Relaxed structures from a DFT study of an O vacancy near the interface of nitrided SiO2 on the polar faces of 4H-SiC

They can include metastable forms and reference structures, such as a clean host or a free molecule. Learned potentials proposed many of the starting structures, and made any amorphous part.

A reaction's end (C83FH4N13O61Si122), relaxed in r2SCAN:
284
Lattice="11.0972 0 0 -0.4268 11.089 0 -0.4669 -0.38 26.8402" pbc="T T T"
C 8.001 0.728 0.563
C 2.039 2.09 0.731
C 3.295 7.305 0.707
C 0.201 7.979 0.701
C 10.141 2.966 0.813
C 6.343 6.531 0.759
N 5.019 1.405 0.931
C 1.227 5.088 0.876
N 8.385 8.813 0.893
N 5.417 9.592 0.872
N 10.556 10.999 0.913
N 7.108 3.633 0.983
N 4.206 4.31 0.984
N 9.26 5.849 1.009
N 2.462 10.279 0.956
Si 9.742 1.163 1.321
Si 5.037 7.875 1.279
Si 2.002 8.577 1.326
Si 10.054 9.319 1.31
Si 7.115 10.035 1.259
Si 1.59 0.353 1.369
Si 6.695 1.928 1.355
Si 3.771 2.615 1.368
Si 0.776 3.361 1.435
Si 8.788 4.161 1.436
Si 5.853 4.801 1.447
Si 2.956 5.539 1.439
Si 8.057 7.101 1.397
Si 4.152 10.785 1.364
Si -0.148 6.277 1.472
C 9.697 1.161 3.225
C 6.723 1.883 3.249
C 5.006 7.798 3.2
C 2.003 8.522 3.229
C 10.135 9.268 3.221
C 7.142 10.055 3.191
C 1.591 0.405 3.259
C 3.727 2.617 3.267
C 0.759 3.361 3.302
C 8.844 4.116 3.305
C 5.868 4.851 3.312
C 2.895 5.587 3.305
C -0.108 6.314 3.323
C 7.99 7.083 3.277
C 4.156 10.76 3.253
Si 6.29 0.167 3.879
Si 3.301 0.895 3.893
Si 0.314 1.632 3.889
Si 8.42 2.381 3.892
Si 5.44 3.114 3.903
Si 2.467 3.854 3.918
Si 10.56 4.588 3.925
Si 7.569 5.355 3.923
Si 4.597 6.089 3.907
Si 1.603 6.813 3.908
Si 9.7 7.565 3.905
Si 6.711 8.324 3.858
Si 3.723 9.032 3.86
Si 0.735 9.765 3.874
Si 8.849 10.515 3.851
C 6.292 0.165 5.782
C 3.306 0.9 5.789
C 0.316 1.635 5.782
C 8.427 2.379 5.787
C 5.448 3.12 5.793
C 2.463 3.861 5.802
C 10.564 4.597 5.805
C 7.573 5.353 5.805
C 4.596 6.091 5.796
C 1.602 6.818 5.8
C 9.702 7.564 5.793
C 6.71 8.31 5.77
C 3.726 9.031 5.772
C 0.742 9.763 5.774
C 8.851 10.508 5.758
Si 1.597 0.398 6.394
Si 9.705 1.139 6.392
Si 6.723 1.887 6.413
Si 3.743 2.627 6.409
Si 0.751 3.363 6.407
Si 8.848 4.112 6.404
Si 5.867 4.852 6.418
Si 2.891 5.591 6.412
Si -0.113 6.332 6.407
Si 7.993 7.078 6.414
Si 5.01 7.812 6.413
Si 2.024 8.541 6.417
Si 10.133 9.286 6.406
Si 7.144 10.026 6.402
Si 4.158 10.756 6.407
C 1.602 0.395 8.277
C 9.707 1.135 8.273
C 6.725 1.892 8.305
C 3.751 2.633 8.289
C 0.753 3.368 8.289
C 8.845 4.119 8.279
C 5.865 4.851 8.309
C 2.896 5.592 8.293
C -0.115 6.339 8.286
C 7.998 7.075 8.309
C 5.011 7.808 8.308
C 2.025 8.542 8.318
C 10.137 9.29 8.303
C 7.145 10.024 8.299
C 4.159 10.756 8.307
Si -0.098 -0.075 8.927
Si 8.005 0.658 8.929
Si 5.016 1.396 8.933
Si 2.052 2.11 8.882
Si 10.111 2.869 8.864
Si 7.149 3.623 8.931
Si 4.162 4.357 8.943
Si 1.182 5.126 8.887
Si 9.285 5.836 8.926
Si 6.29 6.577 8.939
Si 3.308 7.309 8.95
Si 0.311 8.053 8.943
Si 8.43 8.802 8.933
Si 5.44 9.525 8.941
Si 2.45 10.267 8.945
C 2.063 2.103 10.744
C 10.107 2.869 10.715
C -0.089 -0.065 10.834
C 8.009 0.664 10.828
C 5.013 1.399 10.83
C 7.158 3.629 10.828
C 1.185 5.141 10.752
C 9.291 5.835 10.831
C 6.295 6.576 10.839
C 8.434 8.811 10.829
C 5.437 9.515 10.845
C 4.166 4.36 10.854
C 3.303 7.303 10.86
C 0.302 8.052 10.856
C 2.447 10.265 10.859
Si 0.752 3.368 11.15
Si 9.73 1.176 11.43
Si 6.721 1.904 11.436
Si 8.885 4.098 11.432
Si 8.009 7.081 11.432
Si 1.611 0.431 11.489
Si 3.723 2.632 11.457
Si 5.884 4.853 11.475
Si 2.867 5.573 11.486
Si -0.102 6.311 11.48
Si 5.008 7.783 11.491
Si 2.011 8.532 11.473
Si 10.136 9.312 11.463
Si 7.143 10.032 11.454
Si 4.165 10.76 11.456
C 0.756 3.365 12.877
C 9.75 1.204 13.33
C 6.708 1.915 13.304
C 8.017 7.092 13.301
C 7.139 10.042 13.346
C 4.168 10.748 13.347
C 3.706 2.643 13.365
C 8.923 4.087 13.354
C 5.924 4.861 13.391
C 2.847 5.54 13.431
C -0.108 6.292 13.443
C 4.992 7.754 13.419
C 2 8.529 13.36
C 10.132 9.342 13.376
C 1.615 0.455 13.479
Si 0.379 1.875 13.898
Si 8.429 2.394 13.915
Si 2.235 3.771 13.892
Si -0.354 4.418 13.9
Si 7.679 5.363 13.918
Si 9.693 7.615 13.949
Si 3.719 9.024 13.924
Si 8.833 10.59 13.944
Si 6.288 0.194 13.951
Si 3.36 0.919 13.998
Si 5.442 3.152 13.981
Si 6.721 8.298 13.975
Si 0.74 9.786 14.024
Si 4.577 5.992 14.064
Si 1.591 6.783 14.051
C 0.753 3.338 15.201
O 7.968 5.499 15.533
H 6.735 8.289 15.456
O 3.667 0.974 15.621
O 8.427 2.23 15.552
O 3.532 9.001 15.558
O 8.617 10.768 15.595
N 6.35 0.437 15.698
N 5.389 3.108 15.732
O 4.582 5.697 15.704
N 9.502 7.83 15.681
N 1.657 6.885 15.834
N 0.756 9.488 15.775
Si 7.975 0.799 16.197
Si 5.083 1.476 16.291
H 0.737 3.307 16.29
Si 2.164 8.528 16.268
Si 8.97 6.369 16.446
Si -0.601 8.859 16.614
Si 5.038 4.488 16.722
O 10.385 5.555 16.666
Si 0.651 6.324 17.105
H 0.064 7.747 17.516
O 6.218 5.058 17.67
O 8.023 0.948 17.773
O 3.917 3.959 17.809
O 8.248 6.746 17.804
O 2.405 8.527 17.819
O 4.904 1.542 17.899
O 9.974 9.588 17.923
O 1.099 5.974 18.582
Si 6.921 6.206 18.567
Si 3.949 2.6 18.716
O 5.926 7.472 18.703
O 2.447 2.027 18.837
O 0.24 0.656 18.895
O 6.08 10.182 18.895
Si 7.618 0.237 19.163
Si 10.058 10.425 19.328
Si 2.473 8.922 19.394
O 2.11 10.509 19.405
Si 1.715 0.803 19.571
Si 5.576 8.789 19.577
F 10.355 7.708 19.701
O 8.536 10.659 19.725
O 7.449 5.589 19.946
O 4.009 8.838 19.859
Si 0.407 6.583 20.038
O 10.189 5.451 20.056
O 7.204 1.384 20.203
O 4.507 2.756 20.21
O 1.554 7.903 20.169
Si 8.804 5.088 20.727
O -0.337 9.964 20.731
O 8.778 3.46 20.784
O 6.34 8.634 20.967
O 1.509 1.008 21.182
Si 7.74 2.395 21.363
O 1.027 5.909 21.415
Si 4.981 2.529 21.736
Si 0.745 -0.236 21.925
O 6.439 3.206 21.896
O 5.239 0.979 22.155
O 8.581 5.666 22.24
O 8.054 10.057 22.302
Si 6.773 9.096 22.427
O 8.414 1.56 22.571
O 3.874 3.115 22.727
O 1.378 10.039 22.84
O -0.418 0.289 22.906
Si 1.232 5.867 22.979
Si 9.093 0.202 23.118
O 7.206 7.798 23.207
O 5.57 9.829 23.22
Si 7.707 6.303 23.421
O 1.741 4.41 23.469
O 2.371 6.91 23.458
Si 5.364 0.179 23.556
O 6.361 5.446 23.716
O -0.112 6.231 23.788
Si 3.079 3.695 23.993
O 3.874 0.086 24.111
Si 2.096 10.338 24.263
O 8.714 -0.053 24.689
O 6.237 0.883 24.741
O 4.609 7.281 24.698
O 4.089 4.686 24.775
Si 5.262 5.791 24.835
O 8.579 6.452 24.77
Si 3.004 7.478 24.809
O 2.588 2.554 25.029
O 2.51 8.984 25.013
Si 10.09 6.072 25.109
O 1.548 0.124 25.201
O -0.061 2.138 25.233
O 8.305 2.37 25.347
Si 7.659 0.864 25.527
O 10.024 4.48 25.477
Si 1.42 1.658 25.698
Si 9.753 2.928 25.833
O 2.544 6.653 26.143
O -0.357 7.186 26.138
O 6.09 5.801 26.222
H 0.806 4.715 26.626

A reaction's end (C83FH4N13O61Si122), relaxed in r2SCAN:
284
Lattice="11.0972 0 0 -0.4268 11.089 0 -0.4669 -0.38 26.8402" pbc="T T T"
C 7.988 0.706 0.546
C 2.03 2.061 0.716
C 3.292 7.29 0.697
C 0.214 7.95 0.674
C 10.133 2.944 0.794
C 6.345 6.518 0.758
N 5.008 1.383 0.922
C 1.221 5.062 0.863
N 8.377 8.791 0.883
N 5.408 9.571 0.865
N 2.453 10.255 0.941
N 10.547 10.976 0.895
N 7.098 3.613 0.969
N 4.197 4.29 0.973
N 9.254 5.829 1
Si 9.732 1.14 1.308
Si 5.032 7.857 1.281
Si 1.998 8.555 1.327
Si 10.05 9.293 1.288
Si 7.106 10.012 1.254
Si 1.58 0.329 1.363
Si 6.684 1.909 1.351
Si 3.761 2.594 1.362
Si 0.767 3.337 1.424
Si 8.78 4.141 1.427
Si 5.845 4.781 1.438
Si 2.948 5.519 1.429
Si 8.053 7.081 1.401
Si 4.142 10.764 1.36
Si -0.154 6.254 1.46
C 1.581 0.386 3.249
C 9.686 1.142 3.211
C 6.712 1.865 3.241
C 4.997 7.78 3.197
C 1.996 8.504 3.225
C 10.129 9.246 3.204
C 7.132 10.036 3.183
C 4.145 10.741 3.247
C 3.716 2.599 3.258
C 0.748 3.342 3.29
C 8.834 4.096 3.295
C 5.859 4.835 3.302
C 2.886 5.571 3.295
C -0.116 6.296 3.311
C 7.984 7.064 3.276
Si 8.841 10.495 3.841
Si 6.28 0.149 3.876
Si 3.29 0.878 3.89
Si 0.302 1.613 3.883
Si 8.409 2.362 3.887
Si 5.429 3.098 3.898
Si 2.456 3.837 3.912
Si 10.549 4.57 3.918
Si 7.56 5.337 3.92
Si 4.587 6.071 3.905
Si 1.594 6.794 3.905
Si 9.693 7.546 3.901
Si 6.703 8.306 3.858
Si 3.714 9.014 3.861
Si 0.725 9.746 3.87
C 8.839 10.492 5.748
C 6.279 0.15 5.777
C 3.293 0.885 5.784
C 0.302 1.619 5.774
C 8.414 2.364 5.78
C 5.435 3.106 5.787
C 2.45 3.845 5.794
C 10.55 4.581 5.797
C 7.559 5.336 5.801
C 4.583 6.075 5.792
C 1.589 6.801 5.794
C 9.69 7.548 5.788
C 6.698 8.294 5.767
C 3.714 9.015 5.769
C 0.73 9.747 5.768
Si 1.584 0.383 6.392
Si 9.691 1.123 6.388
Si 6.709 1.872 6.413
Si 3.731 2.613 6.408
Si 0.736 3.349 6.403
Si 8.835 4.097 6.404
Si 5.854 4.837 6.421
Si 2.878 5.575 6.412
Si -0.127 6.316 6.406
Si 7.981 7.062 6.414
Si 4.998 7.796 6.414
Si 2.01 8.524 6.416
Si 10.119 9.27 6.404
Si 7.131 10.011 6.4
Si 4.144 10.741 6.407
C 1.586 0.383 8.272
C 9.69 1.123 8.268
C 6.707 1.879 8.304
C 3.737 2.622 8.286
C 0.736 3.356 8.284
C 8.828 4.106 8.278
C 5.849 4.839 8.313
C 2.88 5.579 8.291
C -0.133 6.324 8.283
C 7.983 7.06 8.309
C 4.996 7.793 8.308
C 2.008 8.526 8.314
C 10.12 9.277 8.297
C 7.128 10.011 8.295
C 4.143 10.743 8.304
Si -0.117 -0.087 8.924
Si 7.987 0.646 8.93
Si 4.998 1.383 8.936
Si 2.036 2.102 8.877
Si 10.094 2.856 8.865
Si 7.132 3.61 8.937
Si 4.144 4.347 8.95
Si 1.166 5.115 8.888
Si 9.268 5.822 8.933
Si 6.276 6.565 8.948
Si 0.292 8.038 8.942
Si 8.412 8.789 8.932
Si 5.422 9.512 8.944
Si 2.433 10.252 8.944
Si 3.292 7.295 8.953
C 2.046 2.101 10.733
C 10.086 2.858 10.717
C -0.109 -0.075 10.827
C 7.988 0.654 10.828
C 4.992 1.386 10.833
C 7.137 3.619 10.835
C 1.167 5.133 10.751
C 9.272 5.822 10.84
C 0.277 8.037 10.848
C 8.412 8.801 10.824
C 5.415 9.504 10.846
C 4.144 4.356 10.864
C 6.28 6.568 10.851
C 3.284 7.29 10.861
C 2.424 10.249 10.852
Si 0.733 3.361 11.15
Si 9.71 1.164 11.434
Si 6.7 1.893 11.444
Si 8.865 4.084 11.447
Si 7.998 7.076 11.448
Si 1.595 0.429 11.469
Si 3.705 2.624 11.46
Si 5.864 4.846 11.487
Si 2.84 5.57 11.505
Si -0.12 6.299 11.491
Si 4.987 7.774 11.505
Si 1.985 8.511 11.473
Si 10.114 9.3 11.461
Si 7.12 10.02 11.453
Si 4.138 10.743 11.462
C 0.735 3.364 12.875
C 9.728 1.194 13.336
C 6.684 1.903 13.315
C 8.014 7.096 13.321
C 1.959 8.505 13.347
C 7.113 10.033 13.34
C 1.603 0.467 13.423
C 3.692 2.639 13.368
C 8.899 4.072 13.375
C 5.902 4.857 13.403
C -0.13 6.273 13.448
C 4.966 7.747 13.436
C 10.111 9.337 13.364
C 4.132 10.726 13.354
C 2.813 5.542 13.469
Si 6.252 0.175 13.944
Si 0.365 1.862 13.88
Si 8.405 2.375 13.94
Si 2.215 3.759 13.897
Si -0.374 4.403 13.914
Si 7.66 5.364 13.927
Si 3.659 8.998 13.949
Si 8.81 10.574 13.943
Si 3.334 0.912 13.991
Si 5.424 3.148 13.993
Si 9.707 7.614 13.983
Si 6.701 8.293 13.982
Si 0.732 9.81 13.971
Si 4.55 5.988 14.08
Si 1.538 6.778 14.117
C 0.752 3.301 15.194
O 7.922 5.526 15.537
H 6.735 8.299 15.464
O 3.63 0.98 15.621
O 8.385 2.188 15.582
O 3.41 8.924 15.554
O 8.566 10.739 15.586
N 6.299 0.409 15.69
O 4.537 5.681 15.722
N 9.651 7.788 15.73
N 0.764 9.623 15.687
N 5.371 3.104 15.754
N 1.481 6.875 15.948
Si 7.921 0.745 16.201
Si 5.051 1.462 16.288
H 0.741 3.249 16.283
Si 8.99 6.348 16.437
Si 2.041 8.535 16.386
O 10.303 5.322 16.602
Si 4.995 4.482 16.744
Si -0.472 8.919 16.667
Si 0.535 6.091 17.186
H 0.704 8.606 17.561
O 6.112 5.123 17.739
O 8.175 6.778 17.733
O 7.912 0.82 17.785
O 3.889 3.905 17.831
O 2.793 8.427 17.827
O 4.902 1.501 17.906
O 9.76 9.574 17.878
F -0.441 7.146 18.037
Si 6.867 6.306 18.537
O 1.188 5.537 18.587
Si 3.977 2.56 18.747
O 5.921 7.607 18.741
O 0.277 0.573 18.831
O 2.501 1.935 18.951
Si 10.005 10.4 19.248
Si 7.61 0.322 19.284
O 6.013 10.281 19.337
Si 2.512 8.805 19.36
O 2.077 10.364 19.386
Si 1.721 0.683 19.568
Si 5.527 8.781 19.785
O 8.563 10.778 19.798
O 7.477 5.754 19.922
Si 0.72 6.276 20.021
O 1.407 7.769 19.976
O 3.943 8.727 20.101
O 7.396 1.665 20.155
O 4.595 2.775 20.218
O 10.199 6.069 20.212
O -0.381 9.757 20.595
Si 8.812 5.439 20.78
O 8.916 3.814 20.887
O 1.417 0.823 21.168
O 6.254 8.401 21.17
Si 7.895 2.644 21.357
O 1.304 5.622 21.387
Si 5.104 2.582 21.737
Si 0.213 10.641 21.846
O 6.527 3.342 21.899
O 5.415 1.038 22.146
O 8.555 6.085 22.229
O 7.618 10.373 22.185
O 8.623 1.787 22.524
Si 6.614 9.166 22.529
O 10.535 0.029 22.791
O 3.97 3.097 22.752
O 1.27 9.878 22.812
Si 8.976 0.288 23.026
Si 1.321 5.764 22.997
O 5.316 9.784 23.259
O 2.362 6.911 23.448
Si 5.282 0.214 23.534
Si 7.728 6.568 23.506
O 7.332 8.121 23.485
O 1.831 4.358 23.578
O 6.397 5.662 23.676
O -0.088 6.118 23.703
O 3.724 0.203 23.885
Si 3.187 3.639 24.048
Si 2.041 10.337 24.172
O 8.631 -0.017 24.595
O 4.601 7.298 24.694
O 6.151 0.857 24.764
O 4.204 4.655 24.789
Si 5.299 5.838 24.836
O 8.648 6.5 24.811
Si 3.005 7.509 24.796
O 2.581 9.041 24.947
O 1.506 0.111 25.134
O 2.656 2.506 25.072
Si 10.148 6.038 25.078
O -0.051 2.137 25.205
O 8.278 2.358 25.341
O 10.012 4.455 25.448
Si 7.606 0.858 25.515
Si 1.425 1.635 25.683
Si 9.743 2.902 25.814
O 2.54 6.684 26.121
O -0.273 7.14 26.101
O 6.136 5.852 26.211
H 0.803 4.686 26.614

A reaction's end (C83FH4N13O61Si122), relaxed in r2SCAN:
284
Lattice="11.0972 0 0 -0.4268 11.089 0 -0.4669 -0.38 26.8402" pbc="T T T"
C 7.992 0.71 0.549
C 2.035 2.069 0.721
C 3.292 7.295 0.694
C 0.213 7.953 0.681
C 10.138 2.946 0.8
C 6.345 6.52 0.754
N 5.01 1.383 0.926
C 1.222 5.064 0.866
N 8.38 8.792 0.885
N 5.411 9.572 0.866
N 2.455 10.255 0.942
N 10.549 10.977 0.897
N 7.101 3.613 0.971
N 4.2 4.29 0.973
N 9.256 5.829 1.003
Si 9.735 1.141 1.31
Si 5.033 7.859 1.28
Si 1.999 8.556 1.33
Si 10.051 9.294 1.293
Si 7.109 10.013 1.254
Si 1.583 0.331 1.36
Si 6.686 1.908 1.353
Si 3.765 2.595 1.366
Si 0.771 3.34 1.43
Si 8.783 4.141 1.431
Si 5.848 4.782 1.436
Si 2.951 5.52 1.427
Si 8.054 7.081 1.401
Si 4.144 10.763 1.362
Si -0.153 6.255 1.463
C 1.582 0.383 3.249
C 9.689 1.138 3.214
C 6.714 1.861 3.244
C 4.998 7.777 3.197
C 1.996 8.501 3.227
C 10.13 9.243 3.208
C 7.134 10.033 3.184
C 4.147 10.737 3.249
C 3.718 2.596 3.261
C 0.751 3.339 3.295
C 8.836 4.092 3.298
C 5.861 4.832 3.302
C 2.887 5.568 3.294
C -0.115 6.292 3.315
C 7.984 7.061 3.276
Si 8.842 10.491 3.844
Si 6.281 0.144 3.877
Si 3.292 0.873 3.891
Si 0.304 1.609 3.885
Si 8.412 2.357 3.889
Si 5.431 3.093 3.9
Si 2.458 3.833 3.914
Si 10.551 4.566 3.922
Si 7.561 5.333 3.92
Si 4.588 6.067 3.904
Si 1.595 6.791 3.906
Si 9.694 7.543 3.903
Si 6.704 8.302 3.858
Si 3.714 9.01 3.862
Si 0.726 9.743 3.872
C 6.28 0.14 5.779
C 3.293 0.876 5.785
C 0.303 1.61 5.777
C 8.416 2.354 5.782
C 5.436 3.096 5.788
C 2.451 3.837 5.796
C 10.552 4.573 5.801
C 7.561 5.327 5.801
C 4.584 6.066 5.791
C 1.591 6.794 5.796
C 9.691 7.54 5.79
C 6.699 8.285 5.767
C 3.714 9.006 5.77
C 0.73 9.739 5.77
C 8.84 10.483 5.752
Si 1.584 0.373 6.395
Si 9.693 1.113 6.392
Si 6.71 1.862 6.414
Si 3.73 2.602 6.408
Si 0.738 3.338 6.406
Si 8.837 4.087 6.405
Si 5.856 4.827 6.418
Si 2.879 5.566 6.412
Si -0.125 6.307 6.408
Si 7.982 7.053 6.415
Si 4.998 7.787 6.413
Si 2.011 8.516 6.418
Si 10.12 9.261 6.408
Si 7.132 10.001 6.403
Si 4.145 10.731 6.408
C 1.585 0.368 8.276
C 9.692 1.107 8.273
C 6.709 1.864 8.304
C 3.734 2.605 8.287
C 0.737 3.339 8.288
C 8.83 4.091 8.278
C 5.85 4.824 8.307
C 2.88 5.565 8.291
C -0.131 6.312 8.286
C 7.984 7.048 8.309
C 4.996 7.78 8.306
C 2.008 8.514 8.316
C 10.121 9.263 8.304
C 7.13 9.997 8.299
C 4.142 10.729 8.306
Si -0.116 -0.103 8.934
Si 7.989 0.631 8.934
Si 4.999 1.369 8.935
Si 2.035 2.082 8.885
Si 10.094 2.84 8.868
Si 7.133 3.595 8.933
Si 4.146 4.329 8.943
Si 1.165 5.098 8.889
Si 9.27 5.808 8.931
Si 6.274 6.549 8.941
Si 8.414 8.775 8.939
Si 5.423 9.498 8.943
Si 2.432 10.239 8.949
Si 3.29 7.282 8.951
Si 0.294 8.025 8.95
C 2.042 2.071 10.747
C 10.085 2.836 10.72
C -0.111 -0.095 10.841
C 7.989 0.634 10.833
C 4.993 1.369 10.83
C 7.139 3.599 10.829
C 1.165 5.108 10.751
C 9.273 5.804 10.835
C 6.276 6.546 10.837
C 8.415 8.78 10.835
C 5.417 9.487 10.846
C 4.147 4.329 10.85
C 3.281 7.273 10.858
C 0.282 8.022 10.861
C 2.424 10.234 10.859
Si 0.731 3.337 11.155
Si 9.708 1.144 11.446
Si 6.7 1.875 11.44
Si 8.866 4.067 11.442
Si 7.99 7.048 11.439
Si 1.588 0.397 11.501
Si 3.703 2.601 11.459
Si 5.864 4.822 11.475
Si 2.847 5.542 11.483
Si -0.119 6.281 11.491
Si 4.987 7.753 11.49
Si 1.99 8.502 11.484
Si 10.117 9.283 11.482
Si 7.122 10.001 11.461
Si 4.14 10.729 11.457
C 0.73 3.33 12.88
C 6.682 1.885 13.308
C 7.995 7.055 13.306
C 4.135 10.717 13.346
C 9.722 1.17 13.351
C 3.683 2.61 13.368
C 8.899 4.054 13.366
C 5.899 4.828 13.391
C 2.827 5.503 13.417
C -0.124 6.26 13.447
C 4.97 7.723 13.413
C 1.978 8.496 13.368
C 10.107 9.312 13.393
C 7.112 10.01 13.352
C 1.585 0.417 13.492
Si 6.25 0.162 13.942
Si 0.355 1.842 13.909
Si 8.402 2.361 13.933
Si 2.21 3.74 13.892
Si -0.372 4.389 13.909
Si 7.651 5.329 13.926
Si 3.695 8.99 13.928
Si 3.325 0.886 14.002
Si 5.415 3.122 13.985
Si 9.672 7.583 13.964
Si 6.697 8.264 13.976
Si 8.804 10.552 13.978
Si 4.549 5.963 14.051
Si 1.58 6.743 14.068
Si 0.712 9.742 14.07
C 0.734 3.309 15.204
H 6.701 8.252 15.458
O 3.616 0.959 15.63
O 8.368 2.197 15.574
O 7.911 5.45 15.552
O 3.535 8.959 15.566
O 8.542 10.744 15.617
N 6.279 0.406 15.683
N 5.353 3.091 15.747
O 4.549 5.677 15.694
N 9.471 7.779 15.677
N 1.689 6.812 15.834
N 0.751 9.419 15.81
Si 7.894 0.76 16.198
Si 5.034 1.454 16.292
H 0.723 3.299 16.292
Si 2.161 8.461 16.258
Si 8.952 6.32 16.426
Si 4.991 4.48 16.72
O 10.341 5.495 16.721
Si -0.466 8.556 16.736
Si 0.532 6.477 17.124
O 6.128 5.129 17.69
O 7.829 0.883 17.773
O 3.903 3.934 17.834
O 8.203 6.77 17.78
O 2.431 8.494 17.829
O 4.869 1.506 17.908
O 9.986 9.347 18.01
Si 6.849 6.277 18.549
O 1.104 5.888 18.554
O 0.338 0.53 18.762
Si 3.975 2.589 18.752
O 5.935 7.592 18.757
O 2.479 2.022 18.967
H 8.711 7.913 19.09
Si 7.628 0.355 19.276
Si 10.07 10.379 19.256
Si 2.435 8.899 19.381
O 6.074 10.268 19.354
O 2.154 10.481 19.498
Si 1.716 0.76 19.584
O 9.071 -0.181 19.69
Si 5.526 8.785 19.782
O 7.433 5.67 19.916
F 8.486 8.278 19.928
O 3.924 8.714 19.942
Si 0.653 6.436 20.034
O 10.13 6.162 20.109
O 1.329 7.932 20.093
O 7.393 1.684 20.164
O 4.614 2.789 20.216
O -0.369 9.839 20.656
Si 8.8 5.457 20.761
O 8.953 3.833 20.888
O 1.345 0.949 21.167
O 6.082 8.422 21.244
Si 7.911 2.671 21.35
O 1.215 5.709 21.37
Si 5.127 2.608 21.736
O 6.547 3.379 21.89
Si 0.21 10.743 21.879
O 7.648 10.367 22.117
O 5.441 1.07 22.167
O 8.559 6.091 22.214
O 8.615 1.798 22.519
Si 6.613 9.198 22.536
O 3.989 3.12 22.749
O 1.303 9.982 22.802
O 10.534 0.074 22.853
Si 8.958 0.295 23.009
Si 1.303 5.803 22.982
O 2.353 6.939 23.442
O 5.388 9.859 23.352
O 1.838 4.385 23.51
Si 7.731 6.587 23.488
O 7.363 8.144 23.458
Si 5.304 0.277 23.574
O 6.391 5.696 23.662
O -0.093 6.136 23.717
O 3.746 0.252 23.913
Si 3.183 3.672 24.025
Si 2.062 10.384 24.18
O 8.559 -0.024 24.563
O 4.598 7.327 24.691
O 6.129 0.957 24.809
O 4.188 4.695 24.773
Si 5.295 5.866 24.826
O 8.639 6.502 24.803
Si 3.001 7.534 24.79
O 2.585 9.069 24.932
O 2.643 2.555 25.062
Si 10.138 6.05 25.085
O 1.525 0.138 25.154
O -0.043 2.155 25.21
O 8.299 2.363 25.341
Si 7.598 0.881 25.52
O 10.015 4.468 25.458
Si 1.434 1.664 25.689
Si 9.753 2.914 25.822
O 2.532 6.71 26.116
O -0.285 7.151 26.109
O 6.129 5.862 26.204
H 0.801 4.688 26.616
